With r2SCAN, we obtain for Y₄Mg₃Ru in P4/mmm, #123 a reflectivity (450 nm) of 49 %, a reflectivity (550 nm) of 50 %, a reflectivity (633 nm) of 51 % and a reflectivity (650 nm) of 51 %.
Calculations on Ca₂Ir₂Cu in Immm, #71 with r2SCAN (remark: metallic, and in good metals electrons carry most of the heat) yield a Wiedemann–Franz estimate of κe at room temperature of 73 W/m·K, a B/G of 2.33, a speed of sound (longitudinal) of 4.31 km/s, a transverse speed of sound of 2.25 km/s, a mean sound speed of 2.52 km/s, a θ_Debye of 276 K and a minimum phonon thermal conductivity of 0.66 W/m·K.
With r2SCAN, we obtain for RuRh₈ in I4/mmm, #139 a mean net atomic charge of Ru from Bader analysis of 0.27 e and a mean net atomic charge of Rh from Bader analysis of -0.03 e.
With HSE06, we obtain for C₂₆H₁₄Cl₂N₂O₄ in P1̄, #2 a calculated smallest valence-to-conduction band separation at the same k-point of 1.78 eV and a calculated electronic band gap Eg with SOC included of 1.70 eV.
Calculations on K4TiS4 in P42/nmc with r2SCAN+rVV10 yield a formation energy from the elements of -1.6 eV per atom.
Calculations on CaSc₄S₆ in Cmcm, #63 with r2SCAN yield a bare conduction-electron plasma energy Ep of 2.73 eV, a minimum unscreened plasma energy over polarizations of 0.67 eV, a lowest plasmon frequency of 1.57 eV, an extent of the optically clear region above the plasmon energy of 0.32 eV, a solar absorptance αs (opaque) of 65 % and a VLT (10 nm film) of 86 %.
Calculations on Na₂Rh₂NpS₆ in C2/m, #12 with r2SCAN yield a total magnetic moment per atom of 0.0 μ_B/atom.
Calculations on Cu₂HgSiSe₂S₂ in C2, #5 with r2SCAN shifted to the HSE06 gap yield a calculated absorption onset relative to the band gap of 0.06 eV, a direct optical absorption onset E_onset at 10 μm⁻¹ of 2.28 eV, a direct contribution to the absorption coefficient at 589 nm of 8.2 per μm and a theoretical maximum power conversion efficiency of a 0.5 μm thick solar cell from direct absorption of 31.2 %.
With r2SCAN+U+rVV10, we obtain for CdVCl₄ in C2/m, #12 an E_hull of 9 meV atom⁻¹ and a density of 3.64 g/cc.
With r2SCAN shifted to the HSE06 gap, we obtain for CuZnF₅ in C2/c, #15 a long-wavelength limit of the optical refractive index n∞ of 1.83, an optical dielectric constant of 3.36, a refractive index at a wavelength of 589 nm of 1.95, an optical birefringence (λ → ∞) of 0.140, a Δn at 589 nm of 0.195 and an Abbe value of 8.2.
Calculations on Sc₄Pd₂ZnIn in R3̄m, #166 with r2SCAN yield a mean Bader basin volume V_Bader of Sc of 11.7 Å^3, a mean Bader basin volume V_Bader of Pd of 27.9 Å^3, a mean Bader basin volume V_Bader of Zn of 23.2 Å^3 and a mean Bader basin volume V_Bader of In of 27.3 Å^3.
With r2SCAN+U, we obtain for CoCr3(PO4)4 in Pm a 3d-projected electron count per Co site in the occupied bands of 6.8, a centroid of the occupied Co 3d PDOS (E_VBM = 0) of -5.44 eV, a 3d-projected electron count per Cr site in the occupied bands of 4.0, a centroid of the occupied Cr 3d PDOS (E_VBM = 0) of -2.48 eV, a 3p-projected electron count per P site in the occupied bands of 1.0 and a centroid of the occupied P 3p PDOS (E_VBM = 0) of -6.03 eV.